Computed values

| crystal | space group | functional | result |
|---|---|---|---|
| Y₃Co₂Ga | P4/mmm, No. 123 | DFT (r2SCAN) | quadrupole coupling size (Ga) 16.7 MHz; highest NQR line (Ga) 8.37 MHz |
| CaRu₂Ga₃ | P6/mmm, No. 191 | DFT (r2SCAN) | quadrupole coupling size (Ru) 15.2 MHz; highest NQR line (Ru) 4.56 MHz; field gradient Vzz (Ga) -12.5 ×10²¹ V/m²; field gradient's asymmetry (Ga) 0.97; quadrupole coupling size (Ga) 51.5 MHz; highest NQR line (Ga) 29.5 MHz |
| Sr₂HfMoO₆ | P2₁/c, No. 14 | r2SCAN+U | quadrupole coupling size (Hf) 1009 MHz; highest NQR line (Hf) 211 MHz; field gradient Vzz (Mo) -12.4 ×10²¹ V/m²; field gradient's asymmetry (Mo) 0.18; quadrupole coupling size (Mo) 6.59 MHz; highest NQR line (Mo) 1.96 MHz |
| CsMgVO4 | P21/m | DFT (r2SCAN) | quadrupole coupling size (Mg) 7.17 MHz; highest NQR line (Mg) 2.08 MHz; field gradient Vzz (V) 4.85 ×10²¹ V/m²; field gradient's asymmetry (V) 0.19; quadrupole coupling size (V) 6.09 MHz; highest NQR line (V) 1.30 MHz |
| Sc₂Mg₂InGa | P-6m2, No. 187 | DFT (r2SCAN) | quadrupole coupling size (In) 126 MHz; highest NQR line (In) 21.0 MHz; field gradient Vzz (Ga) 4.28 ×10²¹ V/m²; field gradient's asymmetry (Ga) 0.00; quadrupole coupling size (Ga) 17.7 MHz; highest NQR line (Ga) 8.84 MHz |
| Y₃Ag₃ZrTe₈ | R-3m, No. 166 | r2SCAN+rVV10 | quadrupole coupling size (Zr) 6.87 MHz; highest NQR line (Zr) 2.06 MHz |
| Sc₂Rh₅ZnB₂ | P4/mbm, No. 127 | DFT (r2SCAN) | quadrupole coupling size (Zn) 5.66 MHz; highest NQR line (Zn) 1.70 MHz; field gradient Vzz (B) 0.31 ×10²¹ V/m²; field gradient's asymmetry (B) 0.25; quadrupole coupling size (B) 0.300 MHz; highest NQR line (B) 0.152 MHz |
| Hf₂Ni₅Cu₂ | C2/m, No. 12 | DFT (r2SCAN) | quadrupole coupling size (Cu) 21.7 MHz; highest NQR line (Cu) 12.0 MHz |